Calculated properties

Task: estimate the r²SCAN result for N trapped at a vacancy of Si in orthorhombic titanium disilicide (TiSi2) (space group No. 63) (lowest in energy of the symmetry-distinct Si sites, N coordination: 3 Si + 2 Ti).
Answer: d_min(N-Si) 1.83 Å, d_min(N-Ti) 2.01 Å, distance from N to the nearest occupied ideal Ti lattice site 1.77 Å and distance from N to the nearest Si vacancy 2.3 Å